Simulation summary

1. ordered MnAs$_{1.5}$P$_{2.5}$ (P1, No. 1): DFT-r2SCAN formation enthalpy -0.2 eV atom⁻¹
2. YZn$_2$Ge$_2$ (P$\bar{3}$m1, No. 164): DFT-PBEsol formation enthalpy -0.4 eV atom⁻¹
3. HfTiSi (P4/nmm, No. 129): SCAN (remark: doubtful: it includes the strain energy of another functional's geometry) formation enthalpy -0.7 eV atom⁻¹
4. SrGeN$_2$ (I$\bar{4}$2d, No. 122): r2SCAN+D3(BJ) formation enthalpy -0.8 eV atom⁻¹
5. SnSi6C (P-42m): MS2 (remark: doubtful: it includes the strain energy of another functional's geometry) formation enthalpy 0.3 eV atom⁻¹
6. SrCu2 (I41/amd): MS1 formation enthalpy 0.0 eV atom⁻¹
7. AuInPd2 (P4/mmm): PET-OMat-S (machine-learned potential) formation enthalpy -0.4 eV atom⁻¹
8. Mo$_2$NbRu$_2$Cu (P4mm, No. 99): PET-OMat-S (machine-learned potential) formation enthalpy 0.1 eV atom⁻¹
9. Ag$_4$TiTeS$_3$ (Cm, No. 8): PET-OMat-S (machine-learned potential) formation enthalpy -0.4 eV atom⁻¹
10. Na$_2$TlGaSe$_6$ (Cm, No. 8): DFT-PBEsol formation enthalpy -0.4 eV atom⁻¹
11. SrMgZnGa$_2$ (I$\bar{4}$m2, No. 119): vdW-DF3-opt1 formation enthalpy -0.4 eV atom⁻¹
12. BaCuPF (P4/nmm, No. 129): WC formation enthalpy -1.9 eV atom⁻¹
13. ordered Mg$_{0.5}$Zn$_{1.5}$Ni (P6/mmm, No. 191): DFT-HSE06 formation enthalpy -0.2 eV atom⁻¹
14. RbInGeBr6 (P312): PET-OMat-S (machine-learned potential) formation enthalpy -1.1 eV atom⁻¹
15. Sc$_6$Ir$_3$RuTl$_2$ (I4mm, No. 107): SG4 formation enthalpy -0.7 eV atom⁻¹
16. La$_3$FeBi (R3m, No. 160): DFT-HSE06 formation enthalpy -0.2 eV atom⁻¹